Calculated properties

[ωB97M-V//r2SCAN+rVV10] a-HfO2 with 6.7 F/nm², reaction Hf(hfac)* + F* + Hhfac(g) → Hf(hfac)2* + HF(g) at a top Hf atom (originally bonded to 5 F and 1 O), 1.19 nm² supercell (remark: not checked against measurements; a state may be metastable; crowded by its periodic images; one patch of a glass that a learned potential made; the surface is metastable, as it has a lower form): reaction energy of the ligand uptake step = -0.24 eV
[binary-encounter-Bethe (BEB) theory on Hartree-Fock orbitals with an ωB97M-V threshold] gaseous SnMe2I, name: iododimethyltin (remark: not checked against measurements): peak total electron-impact ionisation cross-section = 15.5 Å², electron energy at the peak of the ionisation cross section = 59 eV
[r2SCAN on r2SCAN+rVV10 geometries] 0.25 ML O(hcp)/Ru(0001)-(2×2), C atom (in CH3; bonded to 3 H, and to Ru of the surface; one of 2 alike) of reacted GaMe3 (split into CH3Ga (on Ru) and 2 × CH3 (on Ru)), coverage 0.99 × 10¹⁴ cm⁻² (remark: other products may be lower): ground-state partial charge on C from Bader analysis = -0.24 e, Bader charge of C with the core hole (hole charge included) = -1.14 e, gain in QTAIM electron population of the adsorbate due to the core hole (exaggerates the charge transfer) = 0.73
[r2SCAN+rVV10] hydrogen-passivated (2×1) reconstruction of the germanium (001) surface, outside the reaction site, reaction Cl* + H* → HCl(g) (recombinative desorption) at the two atoms of one dimer (Ge-Cl and Ge-H), 2.56 nm² supercell: ΔZPE of reaction (to separated products) = -0.06 eV
[r2SCAN+rVV10] bare Mo(110), reaction SiH3(NiPr2) → SiH3* + NiPr2* (dissociative adsorption), 1.12 nm² cell (remark: this method missed its lab check on barriers; a lower path may exist): transition-state energy relative to the adsorbed state = 0.45 eV, apparent activation energy (TS relative to the separated reactants) = -2.74 eV, ΔE‡_rev = 0.60 eV
[transition-state theory on r2SCAN+rVV10] hydroxylated monoclinic ZrO2(-111) with 4.5 bridging OH nm⁻², H2 adsorbed on a full inhibitor layer of (dimethylamino)trimethylsilane (bound by SiMe3(NMe2) + H* → SiC3H9* + C2H7N; 3.0 per nm²), supercell area 1.33 nm², p_gas = 10 Pa (remark: this method missed its lab check on layers' densities and losses): log10 of the equilibrium fractional coverage by the intact molecule at 250 °C, ignoring reactions = -6.2
[PBE0-D3(BJ)] gas-phase reaction NbO(NEt2)3 → NbO(NEt2)2 + NEt2: reactant Nb-N distance to the leaving group = 2.001 Å, summed Wiberg-Mayer bond order to the departing ligand = 0.93, relaxed force constant of the dissociating bond = 302 N/m, sum of Bader atomic charges over the leaving ligand in the reactant = -0.51 e, electronic bond dissociation energy without fragment relaxation = 389 kJ mol⁻¹
[LAK on r2SCAN geometries] amorphous In2O3, O atom (bonded to 3 In; 3.50 Å from the defect) at interstitial H (charge +1; as a hydroxyl; nearest metals In at 2.7 Å, In at 2.7 Å, In at 2.7 Å, In at 2.8 Å and In at 2.9 Å) (remark: such values missed their lab check; a learned potential made the glass): ¹⁷O NMR quadrupolar coupling parameter C_Q = 3.08 MHz
[GGA-PBEsol] Σ9 (114)[1-10] symmetric tilt grain boundary in bcc W, elongated perpendicular to the interface at 0 K, in-plane lattice constrained, 34-site bicrystal, least width 4.5 Å, interfaces separated by 13 Å, 450 eV cutoff (remark: not checked against measurements; usually a few % past an instability): ideal strength in tension, taken as the highest normal stress = 35.9 GPa
[scalar-relativistic Hartree-Fock] neon–germanium neutral-atom pair in isolation, lowest electronic state found, unrestricted calculation (remark: unlike r2SCAN's): difference between the numbers of majority- and minority-spin electrons at 0.15 Å = 2, difference between the numbers of majority- and minority-spin electrons at 0.7 Å = 4
[PBE0-D3(BJ)//ωB97X-D3(BJ)] the gas-phase dissociation YCl2(SH) → YCl2 + SH (remark: not checked against measurements): D_0 = 3.98 eV
[r2SCAN ΔSCF] monoclinic HZO (Pc, monoclinic), Si_Hf–H_i complex, polar orthorhombic phase, Hf and Zr in alternate (001) planes, charge -1, atom: O with 1 Si at 1.66 Å and 2 Zr at 2.10 to 2.28 Å, 1.7 Å from the defect (remark: such values missed their lab check): O 1s XPS chemical shift vs. the equivalent site in the defect-free crystal = 0.99 eV, O 1s binding energy minus its site-averaged value in the defect-free lattice = 0.77 eV, initial-state contribution to the O 1s core-level shift relative to the same site in the perfect crystal = 0.51 eV, final-state term of the O 1s CLS (referenced to the equivalent site in the defect-free bulk) = 0.48 eV
[PBEsol on HSE06 geometries] alpha-quartz SiO2 (P3221), interstitial O next to interstitial O, charge 0, spin 1, about C1 symmetry, nucleus: O with 2 Si at 1.62 to 1.63 Å, 3.48 Å from the atom with the most spin: isotropic part of the ¹⁷O hyperfine tensor = -2.01 MHz, anisotropic part b of the ¹⁷O hyperfine interaction (A∥ = a_iso + 2b) = -1.80 MHz, C_Q(¹⁷O) = -5.48 MHz, integrated spin magnetization in the atom's Voronoi volume = 0.019 electrons
[r²SCAN] amorphous In-Ga-Zn oxide (In:Ga:Zn = 2:1:1), Zn atom (bonded to 4 O and 1 H; to 5 O without the defect; 2.07 Å from the defect) at an O vacancy holding one H (charge +1; as H on metal; the missing O was bonded to 1 In, 1 Ga and 1 Zn; nearest metals Ga at 1.7 Å, Zn at 2.1 Å, In at 2.1 Å, In at 3.6 Å and In at 3.8 Å) (remark: not checked against measurements; a learned potential made the glass; without the cell's charged background, about 0.2 eV higher per unit of positive charge; with the core hole its sign may differ): Zn 1s XPS binding energy shift (initial-state approximation) referenced to the mean of all Zn sites in the defect-free film = 0.55 eV, change in the atom's initial-state Zn 1s binding energy on introducing the defect = 0.84 eV
[RPBE on rescaled PBEsol geometries] Rh (Fm-3m), solute Ni on the (111) surface, unreconstructed, with the B step (close-packed, with a triangular microfacet), on the vicinal (332) surface with terraces 12.3 Å wide, one Ni per 8.0 Å of step, with Ni in place of a top-layer Rh atom in the terrace's middle: Ni site moment, m(Ni) = 0.1 μ_B
[r²SCAN] alpha-quartz germania, point defect Mg_i: nearest-neighbour Mg–O distance, charge state +2 = 2.02 Å, nearest-neighbour Mg–O distance, charge state 0 = 1.85 Å
[LAK on r2SCAN geometries] amorphous mixed oxide of indium, gallium and zinc in the atomic proportions 4:1:1, In atom (neighbours O at 2.14, 2.14, 2.16, 2.22 and 2.25 Å; nearest metal In at 3.16 Å; 7.15 Å from the defect) at an O vacancy holding one H (charge 0; as H on metal; the missing O was bonded to 3 In and 1 Zn; nearest metals Zn at 1.6 Å, In at 2.1 Å, In at 2.2 Å, In at 3.6 Å and In at 3.6 Å) (remark: a learned potential made the glass; this form is never the stable one in HSE06): integrated s spin density within the atom's PAW sphere = 0.001 electrons, spin-up minus spin-down p occupancy of the atom's PAW sphere = 0.001 electrons, spin-up minus spin-down d occupation in the atom's PAW sphere = 0.000 electrons
[r2SCAN+rVV10] fluorinated wurtzite ZnO(10-10), with 11.9 F per nm², reaction Zn(NMe2)2* → Zn vacancy + Zn(NMe2)2(g) at a top Zn atom (originally bonded to 4 F and 1 O), 1.34 nm² cell (remark: not checked against measurements; the last uptake includes an O atom's return to its site; the surface is metastable, as it has a lower form): E_des of the etch product = 3.59 eV
[GGA-PBEsol] polar orthorhombic (Pca21) ZrO2 with Pb on 9.38% of the cation sites and compensating vacancies on 4.69% of the O sites, stress-free, one quasi-random Zr29Pb3O61 cell, single domain, axis 1 the long one and 3 along the polarization as counted from fluorite (remark: not checked against measurements): second-order elastic constant C11 = 286 GPa, second-order elastic constant C22 = 269 GPa, second-order elastic constant C33 = 287 GPa, second-order elastic constant C23 = 85 GPa, second-order elastic constant C13 = 85 GPa, second-order elastic constant C12 = 103 GPa
[LC-ωPBE-D3(BJ)/SMD//B3LYP-D4 with no outer waters] aqueous equilibrium [Cu(C2O4)(H2O)]⁻ + C2O4²⁻ ⇌ [Cu(C2O4)2]³⁻ + H2O, ligand, in any protonation state: oxalate (remark: the same calculation in ωB97M-V/SMD missed its lab check; the method's mean absolute error on like measurements is 8.8 log units): common logarithm of the equilibrium binding constant at 25 °C = 2.6
[r2SCAN+rVV10] Cu/Cu(111), single adatom at an A-type step with alternating Cu and Sn edge atoms (remark: this method missed its lab check on barriers; the adatom is metastable, as it's lower once it enters or rearranges the surface; the added element's arrangement is assumed): hop barrier on the terrace at the top of the step = 0.071 eV, hopping activation energy along the base of the step = 0.264 eV, step-down diffusion barrier via the hopping mechanism, relative to the upper-edge site = 0.632 eV, excess energy of the hop-down transition state over the terrace-hop transition state = 0.644 eV, E_ex for descent of the step (from the upper edge) = 0.165 eV, Schwoebel barrier for exchange at the step edge (descent saddle less terrace saddle) = 0.177 eV
[scalar-relativistic r2SCAN] sodium–calcium neutral-atom pair in isolation, lowest electronic state found, unrestricted calculation: total spin squared ⟨S²⟩ at an interatomic distance of 2.6 Å = 0.78, total spin squared ⟨S²⟩ at an interatomic distance of 2.8 Å = 0.78, total spin squared ⟨S²⟩ at an interatomic distance of 3 Å = 0.78, total spin squared ⟨S²⟩ at an interatomic distance of 3.25 Å = 0.78
[r2SCAN+rVV10] free-standing brookite TiO2 nanosheet with (010) faces and 2 cation layers, indexing cell: 9.2 × 5.4 × 5.1 Å, adsorbates: none (remark: not checked against measurements; the film left that phase as it relaxed, and what it became depends on the search): surface excess stress per side of the slab, parallel to the 5.12 Å cell axis (negative if compressive) = 0.90 N/m, excess stress per surface transverse to the 5.12 Å cell edge (positive values tensile) = -3.27 N/m, excess shear stress per face along the 5.12 Å cell edge (absolute value) = 0.00 N/m
[RPBE] S-for-Si substitution at the β-Si3N4(0001)/Si-terminated CoSi2(111) CSL interface, one solute per 0.49 nm² of interface, lattice-matched at 4:1 surface cells with a 0° twist, mismatch strain of -1.2% and -1.2% taken up by Si3N4 (remark: the same calculation in r2SCAN missed its lab check; an idealized interface, with no sites tried inside the Si3N4; the fracture surfaces are metastable): free-surface minus interface segregation energy per solute atom (Rice-Wang, negative = embrittling), with the solute on the CoSi2 fracture surface = -1.79 eV
[r2SCAN+rVV10] clean (001) surface of silicon with 2×1 periodicity, reaction H2O(g) → OH* + H* (dissociative adsorption) at neighbouring atoms of two dimers in one row (bare Ge and bare Ge), 2.36 nm² supercell (remark: a state with two lone dangling bonds may have a lower, spin-polarized form): zero-point energy correction to the reaction energy from the separated reactants to the product = 0.00 eV
[ωB97X-D3(BJ)] gaseous Ga(hfac)⁺, doublet, cation of: (hexafluoroacetylacetonato)gallium: centre-to-ligand Ga–O distance = 1.862 Å, O-Ga-O bond angle = 97 degrees
[PBEsol on HSE06 geometries] beta-silicon nitride, O_N–P_Si complex, charge +1, spin 1/2, on the N site with 3 Si at a mean 1.73 Å, about Cs symmetry, nucleus: P with 3 N at 1.65 to 1.66 Å, part of the defect and with the most spin (remark: this charge is never the stable one): integrated spin magnetization in the atom's Voronoi volume = 0.494 electrons
[LAK ΔSCF on r2SCAN geometries] amorphous InZnO_x (In/Zn = 1/5), In atom (with a share of the trapped electrons; neighbours O at 2.08, 2.13 and 2.18 Å; nearest metal In at 2.98 Å; 1.76 Å from the defect) at an O vacancy (charge 0; the missing O was bonded to 3 In; nearest metals In at 1.8 Å, In at 1.9 Å, In at 2.3 Å, Zn at 3.1 Å and Zn at 3.2 Å) (remark: not checked against measurements; a learned potential made the glass): In 3d binding energy relative to the average for indium in the defect-free film = -0.09 eV
[LAK on r2SCAN geometries] low-density a-InGaZnO4 model with ρ = 4.75 g·cm⁻³, Ga atom (bonded to 4 O; 3.67 Å from the defect) (the lower in coupling of 2 such) at an O vacancy holding one H (charge +1; as H on metal; the missing O was bonded to 2 In, 1 Ga and 1 Zn; nearest metals Ga at 2.0 Å, In at 2.0 Å, In at 2.5 Å, Zn at 2.8 Å and Zn at 3.5 Å) (remark: such values missed their lab check; a learned potential made the glass): quadrupole interaction constant C_Q of the ⁷¹Ga nucleus = -20.2 MHz
[ωB97M-V/SMD//B3LYP-D4] second transition state in the aqueous cleavage of the Si-N bond of Si(NH2)2(OH)-NHSiH3 (a cluster model of silicon nitride) by HF with HCl, 3 further explicit waters, etchant at 1 mol/L, its parts already together, associative path; at this point: Si-O forms (remark: the vibrations don't confirm a saddle): Si-N WBO (bond to leaving group) = 0.74, IAO net charge q(Si) of the central atom = 1.84 e, leaving N atom charge (IAO) = -1.21 e, Wiberg bond index of the forming Si–O bond = 0.10
[r2SCAN+rVV10] monoclinic (P21/c) ZrO2 with Zn on 3.12% of the cation sites and compensating vacancies on 1.56% of the O sites, clamped to the polar phase's (001) plane at 0% biaxial strain, in its own lowest orientation, one quasi-random Zr31ZnO63 cell: crystallographic density = 5.825 g/cc, effective frequency of the polar phonons = 348 cm^-1
[r²SCAN] amorphous InGaO_x (In/Ga = 1/1), In atom (bonded to 5 O; 3.99 Å from the defect) at interstitial H (charge -1; as a hydroxyl; nearest metals Ga at 2.3 Å, In at 2.5 Å, In at 2.8 Å, In at 3.1 Å and In at 3.4 Å) (remark: not checked against measurements; a learned potential made the glass; metals trap two of the electrons, and in HSE06 such forms are almost never as stable as charge +1; includes a lasting rearrangement of the glass; without the cell's charged background, about 0.2 eV higher per unit of positive charge; with the core hole its sign may differ): In 1s XPS binding energy shift (initial-state approximation) referenced to the mean of all In sites in the defect-free film = -0.29 eV, change in the atom's initial-state In 1s binding energy on introducing the defect = 0.20 eV